First-principles data

At the HSEsol level, trigonal V$_2$Fe in P$\bar{3}$m1, No. 164 (2.5 GPa) shows a mean density of states in a window of roughly ±0.2 eV centred on E$_F$ of 0.255 states/eV per atom. According to HSE12s, BaSrAu4 in Immm has a mean density of states in a window of roughly ±0.2 eV centred on E$_F$ of 0.277 states/eV per atom.